- single P adatom on the Ni(111) surface: RPBE d<sub>TS</sub>(ad–Ni), shortest, lowest-barrier hop 2.11 Å, saddle-point height over the outermost atom of the clean surface, lowest-energy hopping path 1.54 Å, QTAIM (Bader) charge at the saddle point of the lowest-barrier hop -0.16 e, magnitude of the Hirshfeld atomic spin population N↑ − N↓ of the adatom at the easiest hop's saddle point 0.02 μB